Computed values

R3m InGaZnO4 with 25% of the Zn atoms replaced by Sb (3.1×10²¹ cm⁻³), Ga and Zn on separate crystal planes, periodically arranged neutral dopants, cell fixed to the undoped r2SCAN one, site point group m, spin-orbit interaction omitted | HSE06 on r2SCAN geometries (remark: this method missed its lab check) | calculated energy gap change of the dopant-free host with an equal number of excess electrons in a homogeneous neutralizing background -0.244 eV | shift of the absorption edge to higher energy in the dopant-free host with the same number of extra electrons in jellium 1.878 eV | electron effective mass from the plasma frequency (undoped host in jellium, same n) 0.610 m0 | unscreened ħω_p (undoped host, same electron count, jellium background) 2.63 eV
gas-phase dissociation Si(NMe2)3(NEtMe)⁺ → Si(NMe2)2(NEtMe) + NMe2⁺ | ωB97M-V//ωB97X-D3(BJ) (remark: not checked against measurements; a ground state's spin is unsure; the ion is taken intact, though it has a lower isomer) | fragmentation energy at 0 K 5.90 eV
gas-phase dissociative ionization e⁻ + InMe2(OCH2CF3) → InMe2 + OCH2CF3⁺ (rearranged) + 2 e⁻ | ωB97M-V//ωB97X-D3(BJ) (remark: not checked against measurements) | thermodynamic energy threshold E_thr at 0 K 11.51 eV
clean Ru(0001), surface Ru atom (bonded to H and 9 Ru; level with the adsorbate-free surface's top heavy atom; one of 3 alike) beside adsorbed atomic H, adsorption density 0.99 nm⁻² | r2SCAN+rVV10 | bond length d(Ru-H) 1.89 Å | min. Ru-Ru bond distance 2.59 Å | largest bond length d(Ru–Ru) 2.73 Å
clean TiN(100) surface, reaction Ru(EtCp)2 → C14H17Ru* + H* (by C-H scission, on the surface's metal atoms; Ru(EtCp)2 = bis(ethylcyclopentadienyl)ruthenium) at a full inhibitor layer of pivalic acid (bound by tBuCOOH → C5H9O2* + ½ H2; 3.9 per nm²), surface cell area 1.78 nm² | r2SCAN+rVV10 (remark: not checked against measurements; from a constrained structure, not a true saddle; its electronic state is in doubt; the reference layer relaxed to a lower form) | surface reaction barrier starting from the adsorbed state 3.10 eV
tetragonal Cu-Al compound CuAl2 in #140, Ag diffusion via vacancies, at an Al lattice site with a paired Al vacancy, rich limits bounded by the pure elements or by spontaneously forming vacancies, no competing compounds included | r²SCAN (remark: this method missed its lab check; diffusion in real samples may be far faster) | activation energy of diffusion with equilibrium vacancies, Cu-rich 1.59 eV | activation energy of diffusion with equilibrium vacancies, Al-rich 1.83 eV
gaseous InMe(SiMe3)⁺, singlet, cation of: methyl(trimethylsilyl)indium | ωB97X-D3(BJ) | Hirshfeld charge of the indium atom 0.74 e | net Hirshfeld charge on the Me ligand -0.05 e | Hirshfeld charge on the trimethylsilyl ligand 0.31 e
a free-standing (100) film of 6 cation layers cut from monoclinic (P21/c) HfO2, with 1 H2O taken up on each face per 27 Å² cell | LDA on r2SCAN+rVV10 geometries (remark: not checked against measurements; sensitive to the arrangement of H) | absolute value of the vacuum-level discontinuity across the film 0.00 eV